Within DFT (PBEsol), RbNaPb2Sb2 [Cm] is found to have an isotropic shear modulus μ (Hill approximation) of 10.32 GPa, a Hill-averaged Young's modulus of 26.58 GPa, a ν_VRH of 0.287, a longitudinal wave speed cL in a polycrystal of 2.411 km s⁻¹, a vt (polycrystal) of 1.318 km s⁻¹ and a Debye temperature from elastic constants of 132.9 K. Within DFT (PBEsol), CsPb2F5 [I4/mmm] is found to have a theoretical band gap of 3.6 eV.